Simulation summary

At the HSE03 level, the (110) surface of Sc2RuSn [P4/mmm] (9.1 Å film) shows a calculated band gap of 0.00 eV.

According to DFT (r2SCAN), neutral Pb on the Ni site (Pb(Ni)) in monoclinic sodium nickel lead oxide (Na2NiPbO4) [P2/m] (32-atom supercell, referenced to the pure elements) has a formation energy of 1.76 eV.